Calculated properties

Formula & Symmetry & Method & Formation energy [eV/atom] \\
\hline
Ga₄N₂AsSb & Pmm2 & DFT-r2SCAN & -0.06 \\
AlIn₃SbAs₃ & Pm & rMS-RPBEl & -0.23 \\